DFT results

Hf3GeO8 in P-4m2, on the lattice of Hf3ZrO8 by WC => calculated bandgap 0.84 eV
D022 TaGa$_3$, +2% biaxial (001) strain at constant perpendicular cell length by DFT-PBE => calculated bandgap 0.00 eV
GaAl$_2$PAs$_2$ in #156, uniaxial strain ∥ [0001]: -1.5% by GW (G0W0@PBE) => calculated bandgap 1.83 eV
Pb$_4$S$_3$Se in #65 by hybrid DFT (HSE06) => calculated bandgap 0.94 eV
MgSnO3 in R32, at 5 GPa by DFT (LDA) => calculated bandgap 2.53 eV; vs observed: MgSnO3 (phase not stated): optical gap 3.38 eV (film, direct allowed, spray-deposited from 1:1 Mg:Sn solution, annealed at 500 C, Tauc plot)
Ag$_2$GaAlO$_4$ in #164 by PBE0 => calculated bandgap 3.22 eV
Rb$_2$SnF$_6$ in #164 by HSE03 => calculated bandgap 7.13 eV
TiO2 in Fm-3m, on the lattice of ZrO2 by DFT-PBE => calculated bandgap 0.95 eV; vs observed: unstrained TiO2 (anatase, I41/amd): band gap 3.3 eV (298 K, stated as direct)